DFT results

- H–Si(100)(2×1) with one Si–H bond per dimer atom, surface Si atom (bonded to 3 Si, and to Si of the adsorbate; level with the adsorbate-free surface's top heavy atom) beside the adsorbed product of the step Si-H* + SiH2(NEt2)2 → Si-SiH2(NEt2)* + HNEt2, surface concentration Γ = 0.85 nm⁻²: r²SCAN on r²SCAN+rVV10 geometries (remark: the product may have lower forms) initial-state Bader charge of Si (no core hole) -0.04 e, net Bader charge of the core-ionized silicon atom, core-hole charge included -1.48 e
- (0001) surface of β-Si3N4 with NH2 and NH coverages of 6.0 and 6.0 nm⁻², Si atom (in Cl2Si; bonded to 2 Cl, and to 2 N of the surface) of the adsorbed product of the step N-H* + N-SiCl3* → (N)2SiCl2* + HCl (earlier: SiCl4 binds at N-H and loses Cl as HCl), surface concentration Γ = 0.67 nm⁻²: r²SCAN on r²SCAN+rVV10 geometries (remark: the product may have lower forms) initial-state Bader charge of Si (no core hole) 2.98 e, net Bader charge of the core-ionized silicon atom, core-hole charge included 2.68 e, screening electrons gained by the adsorbate with the core hole (Bader count, which overstates charge transfer) 0.66
- bare cubic TaN(100), distorted, Si atom (in C3H10NSi; bonded to N and 3 C) of reacted SiMe3(NHSiMe3) (split into C3H10NSi (on Ta) and C3H9Si (on Ta)), coverage 0.65 per nm²: r²SCAN on r²SCAN+rVV10 geometries (remark: the thin slab distorts; the surface is metastable, as it has a lower form; other products may be lower) initial-state Bader charge of Si (no core hole) 2.88 e, net Bader charge of the core-ionized silicon atom, core-hole charge included 2.21 e, screening electrons gained by the adsorbate with the core hole (Bader count, which overstates charge transfer) 0.45
- cubic Cu in Fm-3m, substitutional Si impurity (Si_Cu): DFT (r2SCAN) Bader charge on Si 0.12 e, Si site moment, m(Si) 0.0 μ_B, V_rel 0.7 Å^3, closest Si-Cu contact 2.52 angstrom
- amorphous SiO2 with 4.1 OH per nm², Si atom (in C4H11O3Si; bonded to 3 O, and to O of the surface) of the adsorbed product of the step O-Si(OEt)3* + H2O → O-Si(OH)(OEt)2* + EtOH (earlier: Si(OEt)4 binds at O-H and loses OEt as EtOH), coverage 0.69 per nm²: r²SCAN on r²SCAN+rVV10 geometries (remark: one small patch, and a learned potential made the glass; the surface is metastable, as it has a lower form; the product may have lower forms) initial-state Bader charge of Si (no core hole) 3.21 e, net Bader charge of the core-ionized silicon atom, core-hole charge included 3.44 e, screening electrons gained by the adsorbate with the core hole (Bader count, which overstates charge transfer) 0.22
- bare CoSi2(111), ending in a Si-Co-Si trilayer, surface Si atom (bonded to 3 Co and Si, and to O of the adsorbate; 1.3 Å below the adsorbate-free surface's top heavy atom) beside adsorbed atomic O, coverage 0.91 per nm²: r²SCAN on r²SCAN+rVV10 geometries (remark: a bond of the surface opens) initial-state Bader charge of Si (no core hole) 1.16 e, net Bader charge of the core-ionized silicon atom, core-hole charge included 0.31 e
- 4H-SiC in P63mc, P–N complex (P_C–N_i), 4H, q = 0, C site (4 × Si at 1.88–1.90 Å): DFT (r2SCAN) q_Bader(Si) for one atom 2.6 Å from the defect center 2.82 e, q_Bader(Si) for one atom 3.1 Å from the defect center 2.68 e, q_Bader(Si) for one atom 3.3 Å from the defect center 2.67 e, q_Bader(C) for one atom 3.5 Å from the defect center -2.75 e, q_Bader(Si) for one atom 3.7 Å from the defect center 2.75 e, q_Bader(C) for one atom 3.8 Å from the defect center -2.73 e
- bare (0001)-oriented ruthenium surface, Si atom (in Cl2Si; bonded to 2 Cl, and to 3 Ru of the surface) of reacted SiHCl3 (split into Cl2Si (on Ru), H (on Ru) and Cl (on Ru)), surface concentration Γ = 0.99 nm⁻²: r²SCAN on r²SCAN+rVV10 geometries (remark: other products may be lower) initial-state Bader charge of Si (no core hole) 1.62 e, net Bader charge of the core-ionized silicon atom, core-hole charge included 0.74 e, screening electrons gained by the adsorbate with the core hole (Bader count, which overstates charge transfer) 1.47